Simulation summary

1. sodium lead manganese bromide (Na₂PbMnBr₈) (P2/m): r2SCAN+U+rVV10 nearest neighbours (Mn–Br) 2.45 Å, nearest neighbours (Pb–Br) 2.82 Å, nearest neighbours (Na–Br) 2.89 Å
2. Mn3IrSi (P213): DFT-r2SCAN nearest neighbours (Ir–Si) 2.44 Å, nearest neighbours (Mn–Si) 2.62 Å
3. C₁₅H₈Br₂O₃ (P-1): r2SCAN+rVV10 nearest neighbours (H–O) 1.00 Å, nearest neighbours (C–H) 1.08 Å, nearest neighbours (C–O) 1.26 Å, nearest neighbours (C–C) 1.38 Å, nearest neighbours (C–Br) 1.90 Å
4. FeNi₅Zn₂ intermetallic (I4/mmm): DFT-r2SCAN nearest neighbours (Fe–Ni) 2.46 Å, nearest neighbours (Ni–Ni) 2.46 Å, nearest neighbours (Ni–Zn) 2.52 Å
5. La₂Pd₄Ge₃As (P4mm): DFT-r2SCAN nearest neighbours (Ge–Ge) 2.50 Å, nearest neighbours (Pd–Ge) 2.50 Å, nearest neighbours (Ge–As) 2.52 Å, nearest neighbours (La–As) 3.30 Å, nearest neighbours (La–Ge) 3.32 Å
6. AgMnHF6 (P1): r2SCAN+U nearest neighbours (H–F) 1.00 Å, nearest neighbours (Mn–F) 1.79 Å, nearest neighbours (Ag–F) 2.13 Å
7. Hf₂Ni₅Ir intermetallic (Pbam): DFT-r2SCAN nearest neighbours (Hf–Ni) 2.61 Å, nearest neighbours (Ni–Ni) 2.62 Å, nearest neighbours (Ni–Ir) 2.65 Å
8. HoNiGa₂ intermetallic (Cmcm): DFT-r2SCAN nearest neighbours (Ni–Ga) 2.47 Å, nearest neighbours (Ho–Ni) 2.81 Å
9. V (Fd-3m): DFT-r2SCAN nearest neighbours (V–V) 2.44 Å
10. Cu7Ag (C2/m): DFT-r2SCAN nearest neighbours (Cu–Cu) 2.48 Å, nearest neighbours (Cu–Ag) 2.60 Å
11. Zr₂Pt₂Zn₃ intermetallic (C2/m): DFT-r2SCAN nearest neighbours (Zn–Zn) 2.47 Å, nearest neighbours (Pt–Zn) 2.59 Å, nearest neighbours (Zr–Pt) 2.74 Å
12. RbInP₂Se₇ (C2): r2SCAN+rVV10 nearest neighbours (P–Se) 2.18 Å, nearest neighbours (In–Se) 2.73 Å, nearest neighbours (Rb–Se) 3.43 Å
13. rubidium lithium zinc telluride (RbLiZnTe₂) (I-4m2): r2SCAN+rVV10 nearest neighbours (Li–Te) 2.72 Å, nearest neighbours (Zn–Te) 2.72 Å, nearest neighbours (Rb–Te) 3.79 Å
14. Tl₂MoO₂F₄ (Ama2): DFT-r2SCAN nearest neighbours (Mo–O) 1.72 Å, nearest neighbours (Mo–F) 1.89 Å, nearest neighbours (Tl–F) 2.71 Å
15. Zr4Co3Ni (Pmm2): DFT-r2SCAN nearest neighbours (Zr–Co) 2.62 Å, nearest neighbours (Co–Ni) 2.63 Å
16. ruthenium chromium germanide (Ru₂CrGe) (P4/mmm): DFT-r2SCAN nearest neighbours (Ru–Cr) 2.59 Å, nearest neighbours (Ru–Ge) 2.59 Å
17. C₁₄H₇ClN₄O₅ (P-1): r2SCAN+rVV10 nearest neighbours (H–N) 1.01 Å, nearest neighbours (C–H) 1.08 Å, nearest neighbours (C–N) 1.16 Å, nearest neighbours (C–O) 1.22 Å, nearest neighbours (O–N) 1.22 Å, nearest neighbours (C–C) 1.37 Å
18. Np2H2I3Cl (P3m1): r2SCAN+rVV10 nearest neighbours (Np–H) 2.34 Å, nearest neighbours (Np–Cl) 2.88 Å, nearest neighbours (H–I) 3.16 Å, nearest neighbours (Np–I) 3.19 Å
19. LaCu₁₂Be intermetallic (Fm-3c): DFT-r2SCAN nearest neighbours (Cu–Be) 2.40 Å, nearest neighbours (La–Cu) 3.34 Å
20. BiCo3O8 (P21): r2SCAN+U nearest neighbours (Co–O) 1.81 Å, nearest neighbours (Bi–O) 2.14 Å
21. Y8As4S3 (C2/m): DFT-r2SCAN nearest neighbours (Y–As) 2.81 Å, nearest neighbours (Y–S) 2.82 Å
22. Ca₃Co₃(AsO₄)₄ (P2₁/c): r2SCAN+U nearest neighbours (As–O) 1.65 Å, nearest neighbours (Co–O) 1.98 Å, nearest neighbours (Ca–O) 2.27 Å
23. calcium magnesium molybdenum oxide (Ca₂MgMoO₆) (C2/m): DFT-r2SCAN nearest neighbours (Mo–O) 1.91 Å, nearest neighbours (Mg–O) 2.04 Å, nearest neighbours (Ca–O) 2.31 Å
24. LiDy₂CuO₂Se₂ (P-4m2): DFT-r2SCAN nearest neighbours (Dy–O) 2.23 Å, nearest neighbours (Cu–Se) 2.49 Å, nearest neighbours (Li–Se) 2.49 Å